DFT results

At the ωB97X-D3(BJ) level, the homogeneous gas-phase protolytic reaction between GeHF3 and HF producing GeF4 and H2 shows a Ge–H interatomic distance for the bond that reacts in the first reactant of 1.52 Å, a BO_Mayer(Ge–H) of the reacting bond in reactant 1 of 0.94, a Hirshfeld partial charge on the Ge atom of the first reactant of 0.66 e, a length of the hydrogen–fluorine bond that reacts in the second reactant of 0.93 Å and a Mayer's bond order for the reacting hydrogen-fluorine bond in the second-listed reactant of 0.97.
According to ωB97X-D3(BJ), the gas-phase oxidative addition Rh(EtCp)(CO) + GeH4 → RhH(EtCp)(GeH3)(CO) has a separation in the product of the germanium and hydrogen atoms whose bond was cleaved of 2.45 Å, a Ge-H Mayer BO (cleaved bond, product) of 0.07, a Rh–Ge internuclear separation for the product's new bond of 2.39 Å, a MBO(Rh–Ge) for the new bond in the product of 0.85, a Rh–H internuclear separation for the product's new bond of 1.55 Å and a MBO(Rh–H) for the new bond in the product of 0.83.
At the ωB97X-D3(BJ) level, the transition state of the gas-phase abstraction GeH4 + NH2 → GeH3 + NH3 (doublet path) shows a length of the breaking Ge–H bond of 1.61 Å, a Ge–H Mayer BO (bond being broken) of 0.78, a length of the forming N–H bond of 1.58 Å and a Mayer bond order of the incipient N···H bond of 0.22.
At the ωB97X-D3(BJ) level, the gas-phase oxidative addition RhCl3 + GeH4 → RhH(GeH3)Cl3 shows a length of the germanium–hydrogen bond that reacts in the second reactant of 1.53 Å, a Mayer's bond order for the reacting germanium-hydrogen bond in the second-listed reactant of 0.96 and a Ge Hirshfeld charge (reactant 2) of 0.24 e.